HSE06 gives a (001)-oriented surface of Co2PtNi2 (#12) (8.1 Å slab) (remark: doubtful: it includes the strain energy of another functional's geometry) a specific surface energy of 1.63 J/m².
MACE-MPA-0 (machine-learned potential) gives a (11-20)-oriented surface of BaGa5 (#191) (9.1 Å slab) a specific surface energy of 0.46 J/m².
PBEsol gives the (001) surface of Ta2WMo8 (C2/m) (20.5 Å film) a specific surface energy of 3.62 J/m².
HSEsol gives a (010)-oriented surface of Ga2Ti2O7 (#14) (14.7 Å slab) (remark: doubtful: it includes the strain energy of another functional's geometry) a specific surface energy of 1.05 J/m².
WC gives a (11-20)-oriented surface of CuBiS2 (#166) (10.4 Å slab) (remark: doubtful: it includes the strain energy of another functional's geometry) a specific surface energy of 0.34 J/m².
LDA gives the (11-20) surface of Al4N2PAs (P3m1) (7.0 Å film) (remark: doubtful: it includes the strain energy of another functional's geometry) a specific surface energy of 0.49 J/m².
PBEsol gives a (100)-oriented surface of HoMn2Si2 (#139) (3.8 Å slab) a specific surface energy of 2.21 J/m².
LDA gives a (101)-oriented surface of AgSn4 (#125) (8.8 Å slab) (remark: doubtful: it includes the strain energy of another functional's geometry) a specific surface energy of 0.57 J/m².
PBEsol gives a (10-10)-oriented surface of KBaBi (#194) (10.5 Å slab) a specific surface energy of 0.74 J/m².
PBEsol predicts that a (001)-oriented surface of Y2PtSi (#11) (7.3 Å slab) has a specific surface energy of 1.35 J/m².
r2SCAN predicts that a (11-20)-oriented surface of CdInSbSe (#160) (9.0 Å slab) has a specific surface energy of 0.35 J/m².
HSE06 gives a (10-10)-oriented surface of Cu11Al (#189) (3.8 Å slab) (remark: doubtful: it includes the strain energy of another functional's geometry) a specific surface energy of 1.50 J/m².
HSE06 gives a (010)-oriented surface of BeCdHgTe3 (#8) (10.9 Å slab) a specific surface energy of 0.18 J/m².
SevenNet-l3i5 (machine-learned potential) gives the (100) surface of HfAsP (P4/nmm) (10.7 Å film) a specific surface energy of 1.47 J/m².
PET-OMAD-S (machine-learned potential) gives the (110) surface of TaWN2 (Cmc21) (8.1 Å film) a specific surface energy of 2.47 J/m².
HSE06 gives a (11-20)-oriented surface of WMoCr (#156) (4.3 Å slab) (remark: doubtful: it includes the strain energy of another functional's geometry) a specific surface energy of 3.42 J/m².